DFT results

formula, case, functional, remark, C_Q (e²qQ/h) of ⁶⁷Zn [MHz]
In-Zn-O in the amorphous phase (In:Zn at. ratio 1:5), "Zn atom (bonded to 4 O; 2.39 Å from the defect) at interstitial H (charge +1; as a hydroxyl; nearest metals Zn at 2.4 Å, In at 2.8 Å, Zn at 2.8 Å, Zn at 2.8 Å and In at 2.9 Å)", LAK on r2SCAN geometries, such values missed their lab check; a learned potential made the glass; includes a lasting rearrangement of the glass, 19.0